Calculated properties

Formula, Space group, Method, Maximum e33 over all directions [C/m²], Effective d33 along the optimum direction [pC/N], Maximum shear piezoelectric charge constant [pC/N], Magnitude of the hydrostatic piezoelectric coefficient dh [pC/N], max. longitudinal piezo voltage constant g [mV m/N], max. coupling kt² [%]
CaSc2TiO6, "R3, no. 146", r2SCAN meta-GGA, 0.84, 4.4, 8.2, 1.6, 23.2, 1.2
CaSnO2S, P4mm, r2SCAN meta-GGA, 0.95, 7.6, 6.6, 5.4, 79.4, 6.7
CoCr2Se3S, Cm, r2SCAN and HSE06, 0.14, 1.6, 2.1, 0.3, 10.6, 0.1
Ba3Lu4O9, "R32, no. 155", r2SCAN meta-GGA, 0.08, 0.4, 4.0, 0.0, 2.3, 0.0